DFT results

DFT (r2SCAN) gives an O atom (bonded to 1 In, 1 Ga and 1 Zn; 2.78 Å from the defect) at an O vacancy (charge +2; the missing O was bonded to 1 In, 1 Ga and 1 Zn; nearest metals Zn at 1.9 Å, In at 2.2 Å, Ga at 2.5 Å, Ga at 3.2 Å and Ga at 3.3 Å) in low-density a-InGaZnO4 model with ρ = 4.75 g·cm⁻³ (remark: not checked against measurements; a learned potential made the glass; without the cell's charged background, about 0.2 eV higher per unit of positive charge; with the core hole its sign may differ) an O 1s binding energy shift without final-state effects, relative to the O average in the defect-free film of 0.24 eV and an initial-state O 1s core-level binding energy shift relative to the same atom in the defect-free structure of 0.84 eV.